Simulation summary

HSE06 on r2SCAN geometries predicts that B-doped SiGe (F-43m, 8.7×10²⁰ cm⁻³, 3.7% of Ge sites substituted) (atomically ordered alloy, neutral dopants on a regular lattice, r2SCAN cell of the dopant-free crystal, SOC off) (remark: not checked against measurements) has a number of free holes per dopant atom of 1 and a calculated energy gap of the pure host crystal of 1.100 eV.